Relaxed structures from a DFT study of these cases:
- an S vacancy with added O near the interface of amorphous HfO2 on monolayer WS2
- an S vacancy near the interface of amorphous HfO2 on monolayer WS2

They can include metastable forms and reference structures, such as a clean host or a free molecule. Learned potentials proposed many of the starting structures, and made any amorphous part.

A periodic cell (H8Hf46O97S31W16, charge -2), relaxed in r2SCAN+rVV10:
198
Lattice="12.6808 0 0 0 10.9819 0 0 0 19.6542" pbc="T T T"
S 7.554 1.379 1.315
S 4.438 1.395 1.379
S 1.285 1.371 1.517
S 2.864 4.128 1.529
S 6.031 4.131 1.505
S 9.206 4.109 1.531
S 12.367 4.103 1.535
S 1.29 6.865 1.525
S 4.428 6.901 1.524
S 7.62 6.904 1.496
S 10.798 6.85 1.49
S 2.875 9.648 1.503
S 12.421 9.615 1.51
S 6.045 9.659 1.518
S 10.772 1.343 1.604
S 9.247 9.693 1.56
W 2.921 0.511 3.041
W 6.039 0.568 3.02
W 4.449 3.156 3.028
W 12.441 0.417 3.105
W 8.967 0.611 3.087
W 7.594 3.091 3.052
W 1.288 3.2 3.099
W 10.784 3.209 3.117
W 12.376 5.947 3.085
W 2.88 5.952 3.091
W 6.035 5.993 3.061
W 9.186 5.982 3.066
W 1.314 8.705 3.079
W 4.45 8.738 3.073
W 7.617 8.729 3.063
W 10.87 8.665 3.064
O 4.46 1.404 4.102
S 1.339 1.369 4.649
S 2.92 4.086 4.647
S 6.023 4.104 4.592
S 9.151 4.127 4.64
S 1.303 6.864 4.649
S 4.467 6.896 4.638
S 7.612 6.909 4.625
S 10.775 6.857 4.638
S 12.426 9.58 4.638
S 2.908 9.675 4.637
S 6.026 9.696 4.624
S 9.225 9.658 4.559
S 10.736 1.333 4.654
S 12.38 4.127 4.66
S 7.461 1.422 4.798
H 8.979 10.117 6.652
H 11.384 7.432 6.847
H 8.97 3.39 7.144
O 2.506 2.048 7.274
O 11.936 10.681 7.321
O 12.052 2.584 7.402
H 6.293 5.427 7.41
O 12.18 7.512 7.394
O 9.176 10.726 7.379
Hf 10.716 1.193 7.489
O 1.596 4.756 7.644
O 6.688 6.297 7.587
O 3.647 6.614 7.659
O 5.334 3.872 7.817
O 8.927 2.837 7.946
O 4.316 9.778 7.856
O 1.919 9.763 8.014
Hf 3.108 0.513 8.34
O 5.17 1.088 8.292
Hf 3.6 4.721 8.278
Hf 1.047 2.848 8.371
O 11.031 4.982 8.382
Hf 12.663 9.284 8.436
O 7.563 8.957 8.509
Hf 0.116 5.822 8.585
Hf 6.6 2.585 8.655
Hf 3.269 8.206 8.675
Hf 5.988 10.201 8.865
O 1.316 7.493 9.112
O 7.503 0.668 9.262
O 1.061 1.108 9.332
Hf 7.203 7.024 9.286
O 10.437 0.742 9.424
O 9.121 6.426 9.441
O 10.719 8.844 9.447
Hf 9.109 10.052 9.406
O 3.002 3.201 9.613
O 7.47 4.419 9.587
Hf 9.605 4.391 9.62
O 5.301 8.068 9.614
O 0.63 4.259 9.955
O 3.696 5.569 10.169
O 3.185 0.179 10.349
O 0.463 9.69 10.398
O 5.964 2.537 10.536
O 12.181 6.54 10.465
O 11.132 3.195 10.598
O 3.071 8.288 10.814
O 5.806 10.561 10.805
O 8.447 8.53 10.876
O 8.566 2.655 11.017
Hf 10.213 7.349 10.964
O 6.515 6.226 11.136
Hf 1.182 0.518 11.22
Hf 0.888 7.913 11.212
Hf 10.315 1.563 11.312
Hf 4.629 6.952 11.34
O 8.881 10.923 11.329
Hf 7.113 1.066 11.443
Hf 2.917 4.022 11.448
O 10.249 5.333 11.408
Hf 6.849 4.16 11.576
Hf 12.193 4.679 11.655
Hf 4.051 10.178 11.881
O 1.509 5.486 11.99
O 1.796 2.312 12.116
O 12.047 0.765 12.208
O 11.643 8.255 12.157
O 4.877 4.284 12.283
O 5.264 8.6 12.512
O 2.096 10.255 12.529
Hf 8.264 9.297 12.783
O 9.288 7.395 13.018
O 4.564 0.616 13.082
O 6.868 2.44 13.061
O 8.201 4.68 13.061
O 1.521 7.905 13.074
O 3.769 6.568 13.187
O 7.156 10.887 13.213
O 9.813 1.709 13.305
O 12.319 3.599 13.391
O 9.96 9.837 13.54
O 2.783 4.053 13.694
O 12.202 6.172 13.694
Hf 1.796 6.094 14.028
Hf 11.063 7.955 14.095
Hf 11.183 0.38 14.153
Hf 1.338 2.615 14.163
O 6.037 5.972 14.214
Hf 8.543 3.018 14.322
Hf 8.074 6.292 14.421
Hf 5.054 7.774 14.37
O 7.21 8.324 14.427
Hf 1.619 9.469 14.418
Hf 5.922 0.901 14.487
Hf 4.644 4.498 14.462
O 12.262 9.606 14.567
O 1.731 0.563 14.689
O 3.571 9.105 14.87
O 4.797 2.527 15.13
Hf 11.575 4.799 15.209
O 10.012 6.186 15.169
O 12.453 1.779 15.361
O 0.953 4.585 15.353
O 1.367 7.552 15.417
O 10.203 3.284 15.478
O 7.829 4.543 15.535
O 3.439 5.838 15.511
O 7.539 1.802 15.59
O 5.722 10.291 15.684
O 10.198 0.55 15.823
O 9.949 8.718 15.9
O 2.277 2.622 16.123
O 5.26 7.799 16.395
O 11.998 6.558 16.465
O 7.878 6.942 16.505
O 5.305 4.526 16.6
Hf 7.102 8.895 16.64
Hf 1.298 0.744 16.738
O 1.657 9.693 16.67
Hf 3.918 9.534 16.879
Hf 11.234 2.106 17.062
Hf 4.244 2.499 17.102
O 11.842 4.102 17.184
Hf 10.184 7.132 17.159
O 8.095 10.539 17.154
O 3.358 0.554 17.299
Hf 1.244 4.01 17.323
Hf 0.842 7.751 17.291
O 12.089 0.143 17.416
Hf 7.226 5.081 17.361
Hf 10.271 10.204 17.382
Hf 3.827 6.018 17.482
Hf 7.743 1.554 17.591
O 3.077 7.938 17.82
O 5.787 1.6 17.906
O 1.646 5.948 17.877
O 0.566 2.233 18.024
O 11.617 8.492 17.957
O 7.858 3.445 18.147
O 3.267 4.029 18.062
O 9.769 1.275 18.202
O 5.669 9.427 18.164
O 9.177 5.67 18.25
O 8.965 8.539 18.281
O 5.695 6.074 18.529
H 5.866 10.221 18.68
H 9.533 4.948 18.785
H 5.854 6.72 19.228
H 8.877 8.503 19.244

A periodic cell (H8Hf46O97S31W16, charge +1, net moment 1 μB), relaxed in r2SCAN+rVV10:
198
Lattice="12.6808 0 0 0 10.9819 0 0 0 19.6542" pbc="T T T"
S 4.486 1.376 1.388
S 1.337 1.36 1.528
S 7.657 1.364 1.5
S 2.921 4.119 1.549
S 6.061 4.123 1.507
S 9.265 4.109 1.524
S 12.441 4.111 1.534
S 1.349 6.86 1.546
S 7.656 6.866 1.518
S 10.851 6.852 1.513
S 2.919 9.626 1.527
S 6.084 9.625 1.535
S 9.264 9.627 1.538
S 12.448 9.612 1.518
S 10.852 1.375 1.553
S 4.481 6.875 1.558
W 6.021 0.499 3.038
W 4.502 3.134 3.046
W 12.442 0.447 3.1
W 2.972 0.496 3.054
W 9.235 0.469 3.086
W 1.344 3.187 3.107
W 7.652 3.201 3.059
W 10.848 3.211 3.102
W 2.927 5.939 3.121
W 6.077 5.946 3.088
W 9.246 5.95 3.07
W 12.436 5.944 3.093
W 1.347 8.697 3.095
W 4.501 8.712 3.1
W 7.656 8.7 3.082
W 10.862 8.687 3.068
O 4.503 1.374 4.114
S 1.376 1.353 4.644
S 7.604 1.382 4.629
S 6.061 4.078 4.626
S 9.234 4.122 4.638
S 7.664 6.868 4.64
S 10.828 6.856 4.625
S 9.26 9.593 4.605
S 12.44 9.591 4.635
S 2.942 9.661 4.648
S 6.071 9.669 4.646
S 10.823 1.368 4.653
S 2.963 4.061 4.66
S 12.437 4.122 4.661
S 1.342 6.862 4.667
S 4.517 6.871 4.665
H 9.024 10.098 6.73
H 11.158 7.427 7.128
O 2.465 2.024 7.215
H 9.029 3.413 7.189
O 12.052 2.568 7.318
O 11.866 10.645 7.268
O 12.083 7.508 7.391
O 9.124 10.806 7.374
H 6.285 5.428 7.452
Hf 10.711 1.196 7.597
O 1.58 4.763 7.609
O 6.703 6.303 7.551
O 3.624 6.628 7.618
O 5.315 3.884 7.79
O 4.294 9.788 7.828
O 8.943 2.801 7.94
O 1.889 9.773 7.966
Hf 3.084 0.517 8.328
O 5.153 1.093 8.267
Hf 1.028 2.852 8.345
Hf 3.583 4.736 8.281
O 10.997 4.978 8.357
Hf 12.636 9.284 8.429
O 7.551 8.973 8.491
Hf 0.091 5.815 8.586
Hf 6.569 2.591 8.677
Hf 3.242 8.216 8.651
Hf 5.962 10.205 8.866
O 1.281 7.51 9.066
O 7.484 0.68 9.27
O 1.015 1.112 9.304
Hf 7.188 7.037 9.276
O 9.1 6.43 9.44
O 10.683 8.841 9.425
Hf 9.079 10.055 9.438
O 10.47 0.705 9.483
O 2.966 3.193 9.575
O 7.457 4.406 9.57
Hf 9.589 4.398 9.635
O 5.28 8.079 9.588
O 0.585 4.257 9.914
O 3.684 5.559 10.157
O 3.147 0.177 10.33
O 0.429 9.697 10.376
O 5.927 2.545 10.539
O 12.171 6.542 10.462
O 11.11 3.187 10.595
O 3.042 8.284 10.784
O 5.773 10.572 10.797
O 8.423 8.537 10.87
O 8.542 2.66 11.034
Hf 10.196 7.349 10.965
O 6.488 6.228 11.111
Hf 1.147 0.524 11.205
Hf 0.868 7.927 11.197
Hf 4.603 6.961 11.326
O 8.86 10.931 11.342
Hf 7.084 1.071 11.45
Hf 10.295 1.573 11.357
Hf 2.919 3.994 11.445
O 10.239 5.334 11.403
Hf 6.83 4.169 11.573
Hf 12.185 4.671 11.655
Hf 4.02 10.185 11.873
O 1.505 5.442 11.974
O 1.774 2.309 12.1
O 12.031 0.761 12.235
O 11.624 8.264 12.151
O 4.863 4.28 12.284
O 5.228 8.601 12.502
O 2.058 10.248 12.509
Hf 8.251 9.301 12.786
O 9.269 7.397 13.013
O 4.526 0.632 13.067
O 6.84 2.447 13.061
O 8.181 4.689 13.057
O 1.499 7.89 13.057
O 3.751 6.562 13.175
O 7.123 10.882 13.205
O 9.796 1.702 13.334
O 12.295 3.58 13.388
O 9.945 9.834 13.556
O 2.777 4.029 13.689
O 12.185 6.153 13.663
Hf 1.786 6.077 14.008
Hf 11.055 7.943 14.085
Hf 11.171 0.365 14.175
Hf 1.324 2.6 14.159
O 6.017 5.965 14.223
Hf 8.528 3.031 14.306
Hf 8.051 6.295 14.417
Hf 5.029 7.766 14.357
O 7.187 8.329 14.421
Hf 1.606 9.459 14.404
Hf 5.887 0.902 14.467
Hf 4.634 4.478 14.456
O 12.246 9.588 14.591
O 1.713 0.553 14.693
O 3.562 9.115 14.86
O 4.788 2.522 15.157
Hf 11.561 4.787 15.188
O 9.991 6.178 15.158
O 0.938 4.569 15.34
O 12.442 1.771 15.382
O 1.389 7.538 15.402
O 10.179 3.281 15.493
O 7.812 4.541 15.544
O 3.429 5.813 15.505
O 7.519 1.801 15.558
O 5.713 10.311 15.696
O 10.176 0.553 15.853
O 9.908 8.728 15.917
O 2.272 2.608 16.133
O 11.985 6.581 16.406
O 5.247 7.808 16.391
O 7.851 6.945 16.508
O 5.291 4.515 16.641
Hf 7.089 8.911 16.605
Hf 1.285 0.734 16.742
O 1.648 9.683 16.671
Hf 3.899 9.522 16.87
Hf 11.222 2.108 17.068
Hf 4.238 2.478 17.122
Hf 10.167 7.119 17.129
O 11.828 4.112 17.186
O 8.078 10.539 17.22
O 3.346 0.546 17.332
Hf 1.23 4.001 17.31
Hf 0.829 7.742 17.262
Hf 7.194 5.088 17.355
Hf 10.259 10.191 17.391
O 12.071 0.139 17.451
Hf 7.752 1.577 17.522
Hf 3.808 6.001 17.468
O 3.075 7.927 17.84
O 1.625 5.939 17.881
O 5.808 1.583 17.95
O 0.552 2.235 18.046
O 11.606 8.466 17.972
O 3.253 4.011 18.091
O 9.746 1.305 18.24
O 7.817 3.458 18.192
O 5.658 9.452 18.174
O 9.175 5.675 18.272
O 8.958 8.512 18.297
H 5.856 10.34 18.514
H 9.554 4.859 18.618
O 5.673 6.14 18.556
H 5.832 7.017 18.928
H 8.836 8.292 19.225

A periodic cell (H8Hf46O97S31W16, charge -1, net moment 1 μB), relaxed in r2SCAN+rVV10:
198
Lattice="12.6808 0 0 0 10.9819 0 0 0 19.6542" pbc="T T T"
S 4.467 1.415 1.383
S 1.313 1.399 1.523
S 7.638 1.398 1.495
S 6.049 4.15 1.504
S 9.257 4.139 1.519
S 12.421 4.141 1.533
S 2.905 4.157 1.53
S 1.328 6.9 1.527
S 4.459 6.921 1.545
S 7.641 6.9 1.512
S 10.832 6.884 1.511
S 2.901 9.666 1.507
S 6.073 9.671 1.517
S 9.248 9.658 1.538
S 12.436 9.655 1.499
S 10.835 1.408 1.564
W 2.95 0.532 3.038
W 6 0.529 3.031
W 4.476 3.176 3.034
W 9.205 0.503 3.088
W 12.429 0.467 3.098
W 1.34 3.231 3.098
W 7.649 3.24 3.058
W 10.822 3.249 3.108
W 2.903 5.97 3.099
W 6.055 5.977 3.074
W 9.224 5.971 3.068
W 12.424 5.981 3.083
W 1.325 8.739 3.075
W 7.622 8.733 3.073
W 10.868 8.728 3.058
W 4.496 8.767 3.081
O 4.484 1.414 4.11
S 1.361 1.389 4.634
S 7.576 1.417 4.629
S 6.04 4.114 4.615
S 9.216 4.158 4.647
S 4.493 6.917 4.639
S 7.641 6.9 4.627
S 10.812 6.893 4.613
S 9.241 9.614 4.591
S 12.438 9.62 4.635
S 2.924 9.701 4.633
S 6.052 9.709 4.644
S 10.804 1.395 4.658
S 2.954 4.108 4.655
S 12.429 4.16 4.654
S 1.332 6.904 4.65
H 8.986 10.116 6.683
H 11.318 7.431 6.909
H 8.985 3.404 7.164
O 2.492 2.039 7.261
O 11.898 10.664 7.309
O 12.048 2.579 7.378
H 6.282 5.426 7.427
O 12.151 7.508 7.395
O 9.141 10.769 7.379
Hf 10.709 1.196 7.541
O 1.585 4.756 7.638
O 6.689 6.296 7.581
O 3.638 6.613 7.65
O 5.324 3.871 7.811
O 4.304 9.777 7.849
O 8.921 2.819 7.94
O 1.903 9.763 7.999
Hf 3.095 0.51 8.335
O 5.164 1.085 8.279
Hf 3.589 4.721 8.279
Hf 1.039 2.846 8.365
O 11.012 4.976 8.379
Hf 12.649 9.281 8.434
O 7.555 8.961 8.504
Hf 0.101 5.815 8.588
Hf 6.584 2.587 8.67
Hf 3.255 8.204 8.668
Hf 5.974 10.199 8.867
O 1.3 7.494 9.101
O 7.492 0.671 9.271
O 1.039 1.105 9.324
Hf 7.192 7.028 9.286
O 9.107 6.423 9.447
O 10.7 8.841 9.441
Hf 9.093 10.051 9.42
O 10.444 0.727 9.451
O 2.985 3.195 9.605
O 7.461 4.409 9.585
Hf 9.595 4.391 9.633
O 5.289 8.07 9.609
O 0.608 4.254 9.944
O 3.687 5.561 10.167
O 3.166 0.174 10.342
O 0.445 9.689 10.392
O 5.943 2.536 10.54
O 12.173 6.537 10.467
O 11.12 3.188 10.603
O 3.057 8.283 10.806
O 5.787 10.562 10.803
O 8.433 8.53 10.876
O 8.554 2.652 11.027
Hf 10.203 7.346 10.966
O 6.5 6.223 11.129
Hf 1.165 0.516 11.216
Hf 0.877 7.916 11.208
Hf 10.305 1.562 11.334
Hf 4.614 6.949 11.338
O 8.87 10.921 11.336
Hf 7.098 1.064 11.445
Hf 2.914 4.007 11.45
O 10.243 5.331 11.41
Hf 6.835 4.16 11.577
Hf 12.187 4.673 11.659
Hf 4.033 10.172 11.876
O 1.504 5.462 11.989
O 1.784 2.304 12.113
O 12.038 0.758 12.221
O 11.632 8.255 12.157
O 4.867 4.28 12.286
O 5.247 8.595 12.511
O 2.075 10.244 12.522
Hf 8.255 9.293 12.785
O 9.277 7.391 13.017
O 4.538 0.616 13.075
O 6.851 2.44 13.058
O 8.191 4.682 13.056
O 1.508 7.891 13.07
O 3.757 6.562 13.186
O 7.137 10.88 13.207
O 9.804 1.7 13.319
O 12.306 3.585 13.393
O 9.95 9.831 13.547
O 2.779 4.036 13.696
O 12.193 6.158 13.687
Hf 1.789 6.08 14.024
Hf 11.055 7.944 14.091
Hf 11.176 0.367 14.164
Hf 1.331 2.602 14.164
O 6.026 5.964 14.218
Hf 8.536 3.022 14.305
Hf 8.061 6.289 14.421
Hf 5.041 7.766 14.367
O 7.198 8.32 14.427
Hf 1.609 9.457 14.415
Hf 5.898 0.891 14.474
Hf 4.638 4.484 14.466
O 12.251 9.592 14.578
O 1.72 0.55 14.693
O 3.56 9.098 14.868
O 4.79 2.514 15.145
Hf 11.567 4.785 15.205
O 10.002 6.176 15.164
O 12.444 1.767 15.369
O 0.945 4.568 15.351
O 1.367 7.538 15.415
O 10.188 3.275 15.485
O 7.818 4.533 15.535
O 3.432 5.821 15.512
O 7.528 1.794 15.559
O 5.713 10.287 15.679
O 10.183 0.544 15.836
O 9.933 8.712 15.905
O 2.274 2.605 16.129
O 5.25 7.795 16.398
O 11.991 6.549 16.453
O 7.862 6.933 16.504
O 5.299 4.512 16.612
Hf 7.088 8.89 16.63
Hf 1.29 0.73 16.741
O 1.648 9.68 16.674
Hf 3.903 9.517 16.878
Hf 11.227 2.096 17.066
Hf 4.243 2.474 17.113
Hf 10.175 7.118 17.145
O 11.834 4.091 17.186
O 8.083 10.528 17.177
O 3.352 0.541 17.313
Hf 1.237 3.994 17.321
Hf 0.834 7.736 17.286
O 12.077 0.131 17.427
Hf 7.213 5.072 17.36
Hf 10.263 10.187 17.386
Hf 7.754 1.558 17.531
Hf 3.816 5.999 17.481
O 3.07 7.922 17.828
O 5.807 1.572 17.92
O 1.639 5.93 17.879
O 0.557 2.221 18.032
O 11.607 8.475 17.96
O 3.262 4.006 18.07
O 9.753 1.275 18.215
O 7.839 3.437 18.163
O 5.654 9.452 18.162
O 9.173 5.661 18.252
O 8.954 8.517 18.281
O 5.683 6.071 18.537
H 5.844 10.313 18.566
H 9.543 4.904 18.722
H 5.84 6.765 19.19
H 8.843 8.388 19.23

A periodic cell (H8Hf46O97S31W16), relaxed in r2SCAN+rVV10:
198
Lattice="12.6808 0 0 0 10.9819 0 0 0 19.6542" pbc="T T T"
S 4.474 1.381 1.39
S 1.324 1.363 1.523
S 7.646 1.364 1.498
S 2.908 4.123 1.54
S 6.05 4.123 1.503
S 9.256 4.108 1.524
S 12.429 4.112 1.53
S 1.336 6.868 1.532
S 4.468 6.883 1.548
S 7.645 6.87 1.514
S 10.84 6.854 1.509
S 2.907 9.634 1.515
S 6.074 9.632 1.53
S 9.252 9.63 1.537
S 12.436 9.619 1.512
S 10.842 1.376 1.554
W 2.959 0.499 3.049
W 6.008 0.503 3.039
W 4.489 3.14 3.043
W 12.434 0.448 3.101
W 9.224 0.469 3.089
W 1.333 3.193 3.103
W 7.641 3.202 3.059
W 10.839 3.212 3.105
W 2.914 5.946 3.11
W 6.063 5.949 3.083
W 12.43 5.949 3.088
W 9.234 5.952 3.069
W 1.337 8.705 3.086
W 4.489 8.72 3.093
W 7.645 8.702 3.081
W 10.852 8.689 3.065
O 4.49 1.379 4.126
S 1.366 1.357 4.647
S 7.589 1.384 4.635
S 6.047 4.082 4.626
S 9.222 4.124 4.64
S 7.65 6.869 4.639
S 10.819 6.858 4.624
S 9.248 9.59 4.607
S 12.433 9.59 4.636
S 2.929 9.667 4.648
S 6.056 9.671 4.648
S 10.812 1.368 4.66
S 2.953 4.072 4.659
S 12.431 4.129 4.662
S 1.335 6.871 4.665
S 4.502 6.879 4.66
H 9.012 10.112 6.711
H 11.218 7.44 7.037
O 2.483 2.048 7.243
H 9.006 3.415 7.177
O 12.049 2.582 7.348
O 11.879 10.665 7.287
H 6.282 5.433 7.448
O 12.111 7.519 7.395
O 9.13 10.798 7.378
Hf 10.709 1.205 7.573
O 1.584 4.771 7.626
O 6.698 6.305 7.568
O 3.633 6.627 7.644
O 5.321 3.887 7.807
O 4.3 9.796 7.837
O 8.932 2.818 7.942
O 1.896 9.782 7.98
Hf 3.092 0.528 8.333
O 5.162 1.099 8.275
Hf 3.586 4.734 8.288
Hf 1.032 2.86 8.355
O 11.003 4.99 8.363
Hf 12.642 9.294 8.429
O 7.556 8.975 8.498
Hf 0.096 5.826 8.588
Hf 6.58 2.598 8.676
Hf 3.246 8.225 8.655
Hf 5.97 10.21 8.866
O 1.289 7.516 9.079
O 7.49 0.683 9.273
O 1.026 1.119 9.314
Hf 7.193 7.04 9.281
O 9.106 6.438 9.444
O 10.692 8.85 9.434
Hf 9.087 10.061 9.431
O 10.458 0.723 9.47
O 2.971 3.203 9.598
O 7.464 4.417 9.58
Hf 9.596 4.405 9.633
O 5.288 8.087 9.595
O 0.586 4.265 9.923
O 3.695 5.561 10.173
O 3.157 0.188 10.339
O 0.435 9.707 10.381
O 5.938 2.548 10.541
O 12.178 6.551 10.468
O 11.113 3.196 10.601
O 3.05 8.296 10.788
O 5.779 10.575 10.8
O 8.429 8.541 10.874
O 8.548 2.663 11.034
Hf 10.203 7.356 10.966
O 6.494 6.233 11.12
Hf 1.157 0.532 11.21
Hf 0.873 7.939 11.2
Hf 10.301 1.576 11.348
Hf 4.611 6.974 11.324
O 8.867 10.933 11.341
Hf 7.093 1.074 11.448
O 10.244 5.343 11.405
Hf 2.932 4.003 11.458
Hf 6.838 4.171 11.577
Hf 12.19 4.679 11.657
Hf 4.027 10.192 11.877
O 1.509 5.443 11.984
O 1.783 2.313 12.111
O 12.036 0.769 12.229
O 11.63 8.271 12.155
O 4.876 4.268 12.298
O 5.232 8.608 12.51
O 2.064 10.25 12.512
Hf 8.255 9.303 12.787
O 9.277 7.401 13.015
O 4.532 0.638 13.072
O 6.852 2.447 13.063
O 8.193 4.691 13.058
O 1.509 7.894 13.059
O 3.756 6.561 13.166
O 7.128 10.884 13.205
O 9.802 1.706 13.329
O 12.301 3.588 13.392
O 9.949 9.839 13.553
O 2.785 4.035 13.702
O 12.191 6.161 13.67
Hf 1.793 6.083 14.012
Hf 11.059 7.949 14.088
Hf 11.177 0.371 14.17
Hf 1.33 2.606 14.163
O 6.026 5.966 14.217
Hf 8.536 3.033 14.307
Hf 8.058 6.298 14.419
Hf 5.029 7.761 14.36
O 7.191 8.329 14.421
Hf 1.61 9.462 14.407
Hf 5.897 0.904 14.471
Hf 4.644 4.48 14.464
O 12.252 9.595 14.585
O 1.718 0.556 14.692
O 3.565 9.114 14.861
O 4.793 2.521 15.158
Hf 11.568 4.791 15.193
O 9.999 6.18 15.159
O 0.946 4.576 15.345
O 12.446 1.774 15.377
O 1.382 7.544 15.403
O 10.187 3.284 15.491
O 7.816 4.543 15.539
O 3.445 5.838 15.499
O 7.527 1.803 15.561
O 5.716 10.313 15.694
O 10.182 0.553 15.844
O 9.922 8.725 15.909
O 2.274 2.61 16.133
O 11.992 6.573 16.421
O 5.252 7.81 16.389
O 7.859 6.945 16.505
O 5.296 4.519 16.629
Hf 7.09 8.907 16.61
Hf 1.288 0.737 16.742
O 1.651 9.687 16.669
Hf 3.905 9.526 16.872
Hf 11.226 2.108 17.067
Hf 4.242 2.479 17.122
Hf 10.175 7.123 17.134
O 11.834 4.11 17.186
O 8.083 10.537 17.202
O 3.35 0.548 17.326
Hf 1.235 4.002 17.315
Hf 0.835 7.745 17.269
O 12.076 0.141 17.44
Hf 7.206 5.086 17.357
Hf 10.264 10.194 17.387
Hf 7.755 1.572 17.528
Hf 3.815 6.006 17.47
O 3.077 7.931 17.831
O 5.809 1.585 17.943
O 1.635 5.941 17.874
O 0.555 2.234 18.04
O 11.612 8.474 17.962
O 3.259 4.016 18.078
O 9.751 1.297 18.227
O 7.829 3.454 18.177
O 5.662 9.447 18.168
O 9.177 5.673 18.26
O 8.965 8.518 18.289
O 5.68 6.12 18.543
H 5.86 10.317 18.548
H 9.554 4.882 18.662
H 5.842 6.941 19.024
H 8.852 8.337 19.227

A periodic cell (H8Hf46O97S31W16), relaxed in HSE06+D3(BJ):
198
Lattice="12.6808 0 0 0 10.9819 0 0 0 19.6542" pbc="T T T"
S 4.417 1.367 1.401
S 1.262 1.349 1.529
S 7.587 1.351 1.518
S 2.849 4.107 1.54
S 5.992 4.109 1.515
S 9.195 4.1 1.539
S 12.364 4.102 1.538
S 10.776 6.845 1.527
S 1.271 6.856 1.535
S 4.411 6.87 1.549
S 7.587 6.86 1.53
S 2.844 9.624 1.519
S 6.015 9.62 1.538
S 12.368 9.608 1.523
S 10.778 1.364 1.569
S 9.186 9.616 1.559
W 2.899 0.488 3.043
W 5.947 0.49 3.039
W 4.428 3.126 3.037
W 12.374 0.437 3.098
W 9.164 0.457 3.095
W 1.272 3.181 3.091
W 7.581 3.19 3.062
W 10.778 3.202 3.104
W 2.853 5.934 3.093
W 6.001 5.937 3.078
W 9.174 5.941 3.075
W 12.369 5.938 3.083
W 1.273 8.693 3.076
W 4.427 8.708 3.082
W 7.581 8.69 3.084
W 10.789 8.678 3.07
O 4.427 1.367 4.111
S 1.309 1.348 4.627
S 7.528 1.371 4.622
S 10.759 1.358 4.645
S 2.888 4.064 4.63
S 5.981 4.071 4.609
S 9.162 4.112 4.629
S 12.375 4.118 4.641
S 10.763 6.847 4.615
S 1.277 6.859 4.637
S 4.434 6.867 4.634
S 7.584 6.856 4.628
S 9.183 9.578 4.602
S 12.376 9.58 4.621
S 2.864 9.652 4.623
S 5.989 9.656 4.63
H 9.025 10.118 6.703
H 11.26 7.438 6.989
O 2.483 2.039 7.242
H 9.011 3.412 7.164
O 11.887 10.665 7.285
O 12.054 2.578 7.352
O 12.134 7.523 7.378
O 9.146 10.79 7.377
H 6.296 5.439 7.475
Hf 10.72 1.202 7.57
O 1.596 4.774 7.636
O 6.725 6.301 7.582
O 3.633 6.629 7.669
O 5.328 3.899 7.828
O 4.303 9.804 7.846
O 8.944 2.821 7.928
O 1.901 9.785 7.977
Hf 3.091 0.529 8.333
O 5.168 1.103 8.278
Hf 3.594 4.741 8.314
Hf 1.042 2.865 8.351
O 11.003 5.014 8.358
Hf 12.648 9.295 8.425
O 7.558 8.989 8.509
Hf 0.101 5.831 8.587
Hf 6.583 2.603 8.685
Hf 3.246 8.236 8.654
Hf 5.973 10.225 8.869
O 1.286 7.53 9.081
O 7.494 0.684 9.277
O 1.052 1.129 9.32
Hf 7.202 7.059 9.286
O 10.701 8.845 9.43
Hf 9.099 10.062 9.43
O 10.461 0.723 9.466
O 9.102 6.435 9.46
O 2.963 3.219 9.61
O 7.488 4.387 9.592
Hf 9.613 4.411 9.629
O 5.295 8.091 9.596
O 0.558 4.265 9.904
O 3.717 5.545 10.201
O 3.168 0.182 10.34
O 0.443 9.716 10.377
O 12.201 6.552 10.474
O 5.954 2.546 10.552
O 11.106 3.198 10.609
O 3.059 8.291 10.776
O 5.79 10.572 10.801
O 8.453 8.543 10.879
Hf 10.22 7.354 10.961
O 8.554 2.647 11.057
O 6.493 6.223 11.105
Hf 1.177 0.533 11.21
Hf 0.882 7.954 11.199
Hf 10.308 1.573 11.349
Hf 4.621 6.984 11.318
O 8.878 10.929 11.339
O 10.266 5.348 11.398
Hf 7.105 1.07 11.453
Hf 2.97 3.99 11.485
Hf 6.859 4.162 11.586
Hf 12.206 4.676 11.653
Hf 4.044 10.201 11.881
O 1.527 5.407 11.991
O 1.811 2.304 12.122
O 11.646 8.266 12.149
O 12.051 0.775 12.221
O 4.906 4.244 12.323
O 5.224 8.605 12.514
O 2.08 10.243 12.507
Hf 8.282 9.305 12.789
O 9.294 7.406 13.019
O 1.536 7.882 13.05
O 4.564 0.643 13.066
O 6.878 2.438 13.072
O 8.205 4.691 13.069
O 3.783 6.542 13.165
O 7.145 10.877 13.202
O 9.826 1.706 13.329
O 12.327 3.592 13.39
O 9.973 9.839 13.551
O 2.809 4.029 13.71
O 12.214 6.163 13.683
Hf 1.808 6.075 14.008
Hf 11.076 7.955 14.08
Hf 11.203 0.372 14.16
Hf 1.347 2.605 14.164
O 6.048 5.969 14.228
Hf 8.562 3.033 14.31
Hf 8.082 6.301 14.431
Hf 5.044 7.754 14.357
O 7.206 8.326 14.418
Hf 1.628 9.453 14.403
Hf 5.922 0.91 14.466
Hf 4.664 4.486 14.471
O 12.276 9.598 14.557
O 1.729 0.545 14.691
O 3.581 9.104 14.86
O 4.818 2.52 15.165
Hf 11.594 4.795 15.199
O 10.029 6.196 15.164
O 0.968 4.564 15.344
O 12.468 1.77 15.37
O 1.377 7.54 15.395
O 10.214 3.289 15.481
O 7.848 4.552 15.546
O 3.461 5.841 15.499
O 7.551 1.805 15.561
O 5.731 10.313 15.684
O 10.214 0.55 15.837
O 9.989 8.719 15.908
O 2.293 2.598 16.13
O 5.262 7.818 16.389
O 12.018 6.529 16.467
O 7.876 6.962 16.514
O 5.315 4.527 16.626
Hf 7.083 8.919 16.604
Hf 1.313 0.729 16.736
O 1.675 9.677 16.662
Hf 3.913 9.513 16.869
Hf 11.254 2.095 17.058
Hf 4.262 2.463 17.122
Hf 10.213 7.127 17.145
O 11.862 4.081 17.181
O 8.107 10.526 17.192
O 3.366 0.54 17.324
Hf 1.257 3.988 17.313
Hf 0.863 7.727 17.269
O 12.1 0.139 17.437
Hf 7.23 5.088 17.359
Hf 10.295 10.191 17.375
Hf 7.777 1.566 17.527
Hf 3.831 5.992 17.471
O 3.087 7.919 17.828
O 5.832 1.574 17.941
O 1.669 5.922 17.877
O 0.585 2.219 18.033
O 11.662 8.466 17.96
O 3.281 4 18.07
O 9.77 1.29 18.213
O 7.84 3.448 18.167
O 5.667 9.477 18.16
O 9.197 5.669 18.256
O 9.042 8.533 18.305
O 5.692 6.096 18.55
H 5.846 10.363 18.5
H 9.568 4.88 18.656
H 5.857 6.871 19.09
H 8.956 8.412 19.251
